{"formula": "(100) FeB-type NiY surface", "case": "ISPIN = 1", "xc": "DFT (r2SCAN)", "surface energy [J/m2]": 1.45}
{"formula": "(111) diamond cubic Si surface", "expt.": "surface energy 1.2 J/m² (single crystal, (111) face, low temperature, cleavage)", "xc": "DFT (r2SCAN)", "surface energy [J/m2]": 1.77}
{"formula": "(001) CHf4S surface", "sg": "Pnma, no. 62", "xc": "DFT (r2SCAN)", "surface energy [J/m2]": 1.80}
{"formula": "Hf3VGeBi", "sg": "P4/nmm", "case": "(001) surface", "xc": "r2SCAN+rVV10", "surface energy [J/m2]": 0.26}
{"formula": "YScCu2", "sg": "Fm-3m", "case": "(111) surface", "xc": "DFT-PBE", "surface energy [J/m2]": 1.26}
{"formula": "(0001) C2Hg4Ti3 surface", "sg": "R-3m, no. 166", "xc": "DFT (r2SCAN)", "surface energy [J/m2]": 0.53}
{"formula": "(001) BiO2Y2 surface", "sg": "I4/mmm, no. 139", "xc": "r2SCAN+rVV10", "surface energy [J/m2]": 1.18}
{"formula": "(110) La3Mg surface", "sg": "Pm-3m, no. 221", "xc": "DFT-PBE", "surface energy [J/m2]": 0.87}
{"formula": "(10-11) BaCuSi surface", "sg": "P63/mmc, no. 194", "xc": "DFT (r2SCAN)", "surface energy [J/m2]": 0.78}
{"formula": "(331) Ba2Pt surface", "sg": "Fm-3m, no. 225", "xc": "DFT-PBE", "surface energy [J/m2]": 0.36}
{"formula": "(001) AlGe2Rb2Sc surface", "sg": "P-4m2, no. 115", "xc": "DFT (r2SCAN)", "surface energy [J/m2]": 0.09}
{"formula": "(210) cubic O3SrTa surface", "xc": "DFT (r2SCAN)", "surface energy [J/m2]": 1.31}
{"formula": "(0001) BaCu3Zn2 surface", "sg": "P6/mmm, no. 191", "xc": "DFT (r2SCAN)", "surface energy [J/m2]": 0.89}
{"formula": "(0001) KPZn surface", "sg": "P63/mmc, no. 194", "case": "same facet, different termination", "xc": "r2SCAN+rVV10", "remark": "may be polar", "surface energy [J/m2]": 1.02}
{"formula": "(001) CaH4O4Pb surface", "sg": "P2/m, no. 10", "xc": "r2SCAN+rVV10", "surface energy [J/m2]": 0.33}
{"formula": "LiBaAs", "sg": "P-6m2", "case": "(10-12) surface", "xc": "r2SCAN+rVV10", "remark": "may be polar", "surface energy [J/m2]": 0.74}